Calculated properties

Calculations on the band of the torsion of OH bonded to Si (the 3rd highest in wavenumber of 3 such; one mode per cell) at the reacting site after the step O-Mo(NMe2)3* → O-MoH(NMe2)2* + MeN=CH2 (earlier: Mo(NMe2)4 binds at O-H and loses NMe2 as HNMe2) on SiO2(101) (α-cristobalite, 4.9 single silanols/nm²) (A_cell = 1.6 nm²) with PBEsol (remark: not checked against measurements; the product may have lower forms; rough, from few k-points) yield an integrated IR absorption intensity per cell, summed over both in-plane polarisations of 68 km/mol.